Computed values

Within PBEsol, Al3BP3As (Pmm2, No. 25) (+0.75% (001) biaxial strain) (remark: without LO-TO splitting) is found to have a top zone-centre optical mode of 635 cm^-1.
Within r²SCAN, Cu3BaO4 (Cmmm, No. 65) (+3% equibiaxial strain in (010), other strain components zero) (remark: without LO-TO splitting) is found to have a top zone-centre optical mode of 548 cm^-1.
Within SevenNet-0 (machine-learned potential), SnCdPbS3 (P3m1, No. 156) (remark: without LO-TO splitting) is found to have a top zone-centre optical mode of 246 cm^-1.
Within HSE06, InAuIrHf (F-43m, No. 216) (remark: without LO-TO splitting) is found to have a top zone-centre optical mode of 147 cm^-1.